First-principles data

Calculations on Cu3Si (Pm-3m) with r2SCAN+D3(BJ) yield a N(E) within ~0.2 eV of E$_{F}$ of 0.266 states/eV per atom and an average electron speed at the Fermi level of 10.29 10⁵ m/s.
With vdW-DF3-opt2, we obtain for V$_{3}$Se$_{2}$ (I4/mmm) a N(E) within ~0.2 eV of E$_{F}$ of 0.696 states/eV per atom.
Calculations on FeMn$_{2}$Si (Pmmm) with optB86b-vdW (remark: doubtful) yield a N(E) within ~0.2 eV of E$_{F}$ of 0.840 states/eV per atom, an average electron speed at the Fermi level of 1.780 10⁵ m/s, a spin polarization around the Fermi energy of 74.50 % and a largest single-site spin moment (m$_{max}$) of 2.215 μ_B.
With HSE06, we obtain for SnAuNi (I4/mmm) (uniaxial strain ε = -0.75% along [100]) a N(E) within ~0.2 eV of E$_{F}$ of 0.444 states/eV per atom, a strain energy per atom of 0.246 meV atom⁻¹ and an axial stress under uniaxial loading (tensile positive) of -0.593 GPa.